First-principles data

We ran optPBE-vdW on Al<sub>8</sub>Pd<sub>6</sub>PtAgSr<sub>4</sub> (space group I-42m, tetragonal) (remark: doubtful: it includes the strain energy of another functional's geometry) and found that its formation energy is -0.8 eV per atom.
We ran r²SCAN on the (0001) facet of SnInI<sub>3</sub> (space group R-3, rhombohedral) (7.8 Å film) and found that its surface energy is 0.1 J/m².